Calculated properties

When ZrO2 (polar orthorhombic Pca2₁) doped with La on 12.5% of the cation sublattice and charge-balanced by vacancies on 3.12% of O sites ((111) film at 0% biaxial strain, one quasi-random Zr28La4O62 cell) is calculated with r2SCAN+rVV10 (remark: the polar phase is strongly distorted), the effective CN of La is 7.3, the average bond length of La is 2.430 Å, the effective CN of Zr is 6.5, the average bond length of Zr is 2.146 Å, the effective CN of O is 3.3 and the average bond length of O is 2.162 Å.
When CHOH(a) → CH(a) + OH(a) on the rhodium (111) surface is calculated with harmonic transition-state theory on r2SCAN+rVV10//rev-vdW-DF2 (remark: the same calculation in rev-vdW-DF2 missed its lab check on barriers; the slab's lower magnetic state isn't used), the log10 of the forward rate coefficient in s⁻¹ at 200 °C is 7.6, the log10 of the forward rate coefficient in s⁻¹ at 300 °C is 8.5, the log10 of the forward rate coefficient in s⁻¹ at 400 °C is 9.1 and the log10 of the reverse reaction rate per site in s⁻¹ at unit coverages and 300 °C is 0.9.
We ran r2SCAN on interstitial Ni in TiAlN2 [I41/amd] (an ordered alloy) and found that its net Bader charge of nickel is -0.29 e, its magnetic moment on the Ni atom is 0.0 Bohr magnetons, its trace of the relaxation volume tensor is 17.6 Å³, its shortest Ni-N interatomic distance is 1.82 Å, its shortest Ni-Al interatomic distance is 2.07 Å and its shortest Ni-Ti interatomic distance is 2.27 Å.
We ran binary-encounter-Bethe (BEB) theory on Hartree-Fock orbitals with an ωB97M-V threshold on gaseous ZnMeF (name: fluoro(methyl)zinc) (remark: not checked against measurements) and found that its 100 eV total electron ionisation (EI) cross-section is 6.35 Å², its 200 eV total electron ionisation (EI) cross-section is 5.65 Å², its 500 eV total electron ionisation (EI) cross-section is 3.77 Å² and its 1000 eV total electron ionisation (EI) cross-section is 2.45 Å².
We ran rev-vdW-DF2 on solid Cu(C7H10F6NO)2 (C7H10F6NO has SMILES CNC(C)CC([O-])(C(F)(F)F)C(F)(F)F) (molecular crystal, space group P2/c, 2 formula units per primitive cell) (remark: this method missed its lab check on differences between like compounds) and found that its zero-point energy contribution to the sublimation enthalpy is -3.6 kJ mol⁻¹.
When an interstitial H2 molecule in amorphous In-Ga-Zn oxide (In:Ga:Zn = 5:1:3) is calculated with HISS (remark: a learned potential made the glass; not checked against measurements), the SD across sites bordering voids of the minimum one-step dissociation barrier of H2 to M–H and OH (charge state 0) is 0.17 eV and the σ of the lowest single-hop migration energy E_m of H2 over void-adjacent sites (q = 0) is 0.63 eV.
When aqueous Si-O scission with F⁻ as the etching species (SiF3-OSi(OSiH3)3 cluster for SiO2) (3 further explicit waters, etchant at 1 mol/L, associative path) is calculated with ωB97M-V/SMD//B3LYP-D4 (remark: this method missed its lab check), the electronic part (gas phase) of the Gibbs activation barrier at 25 °C is 97.3 kJ mol⁻¹, the implicit-solvent correction to the activation free energy at 25 °C is -49.5 kJ mol⁻¹, the ZPE contribution to ΔG‡ at 25 °C is -10.2 kJ mol⁻¹, the thermal enthalpy term ΔH‡_therm of the Gibbs energy of activation at 25 °C is -4.3 kJ mol⁻¹ and the contribution of the entropy of activation to ΔG‡ at 25 °C (−TΔS‡) is 6.7 kJ mol⁻¹.
We ran r2SCAN+rVV10 on a surface Mo atom (bonded to 2 H and 10 Mo, and to P of the adsorbate; 0.1 Å above the adsorbate-free surface's top heavy atom) beside intact adsorbed PH3 on clean Mo(110) (coverage 0.89 per nm²) (remark: at best metastable, as a reacted form is lower) and found that its shortest Mo–H bond length is 2.11 Å, its longest Mo–H bond length is 2.12 Å, its shortest Mo–Mo bond is 2.72 Å, its upper end of the Mo–Mo bond-length range is 3.17 Å and its substrate–adsorbate bond distance d(Mo–P) is 2.86 Å.